Ir3Se2Te4 (C2/m), (110) surface, 15.4 Å film
functional: PET-OMat-S (machine-learned potential)
surface energy: 0.96 J/m²

Ti2Ni3Cu3 (R32, rhombohedral), (10-10) surface, 3.9 Å film
functional: r2SCAN
surface energy: 2.12 J/m²